First-principles data

cation-deficient wurtzite Zn$_{0.67}$Mg$_{0.33}$O with 4.17% of cation sites vacant to compensate La on 8.33% of cation sites, stress-free, one quasi-random Zn26Mg16La4O48 cell; DFT-r2SCAN (remark: not checked against measurements); ε$_{11}$^S (static, ⊥ c) 10.88; c-axis static dielectric constant, strain-clamped 11.97
wurtzite-type AlN with lutetium substituted on 16.7% of the cation sites, (0001) film at -1% biaxial strain, one quasi-random Al40Lu8N48 cell; DFT (LDA) (remark: not checked against measurements); ε$_{11}$^S (static, ⊥ c) 8.81; c-axis static dielectric constant, strain-clamped 10.72
wurtzite GaN with Gd on 33.3% of the cation sites, (0001) film at -2% biaxial strain, one quasi-random Ga32Gd16N48 cell; DFT-r2SCAN (remark: not checked against measurements); ε$_{11}$^S (static, ⊥ c) 11.93; c-axis static dielectric constant, strain-clamped 13.94
wurtzite-type AlN with scandium substituted on 33.3% of the cation sites, stress-free, one quasi-random Al32Sc16N48 cell; DFT-HSE06; ε$_{11}$^S (static, ⊥ c) 9.22; c-axis static dielectric constant, strain-clamped 12.78
wurtzite-type AlN with antimony substituted on 4.17% of the cation sites, stress-free, one quasi-random Al46Sb2N48 cell; DFT-PBEsol; ε$_{11}$^S (static, ⊥ c) 9.09; c-axis static dielectric constant, strain-clamped 12.43
wurtzite GaN with Zn on 6.25% of the cation sites and W on 2.08% of the cation sites, stress-free, one quasi-random Ga44Zn3WN48 cell; DFT (LDA) (remark: not checked against measurements); ε$_{11}$^S (static, ⊥ c) 10.31; c-axis static dielectric constant, strain-clamped 11.79
wurtzite-type GaN with ytterbium substituted on 33.3% of the cation sites, stress-free, one quasi-random Ga32Yb16N48 cell; DFT (LDA) (remark: not checked against measurements); ε$_{11}$^S (static, ⊥ c) 10.87; c-axis static dielectric constant, strain-clamped 13.67
wurtzite Al0.67Sc0.33N with Y on 8.33% of the cation sites, (0001) film at +2% biaxial strain, one quasi-random Al28Sc16Y4N48 cell; r2SCAN+rVV10 (remark: not checked against measurements); ε$_{11}$^S (static, ⊥ c) 10.36; c-axis static dielectric constant, strain-clamped 16.05